cubic Ag3 Co1 (Pm-3m, cubic) was studied in EAM (force field), where its shear modulus (Hill average) equals 46.58 GPa, its Young's modulus (Hill average) equals 124.4 GPa, its elastic constant C11 equals 161.7 GPa, its elastic constant C12 equals 108.3 GPa, its elastic constant C44 equals 67.58 GPa and its Poisson's ratio (Hill average) equals 0.336.
Ti2TaMoRh2 (P4mm) (on the lattice of Ti2TaMoCu2) was studied in PET-OMat-S (machine-learned potential), where its shear modulus (Hill average) equals 47.57 GPa, its Young's modulus (Hill average) equals 132.5 GPa, its elastic constant C11 equals 233.0 GPa, its elastic constant C12 equals 176.4 GPa, its elastic constant C13 equals 190.3 GPa and its elastic constant C33 equals 301.8 GPa.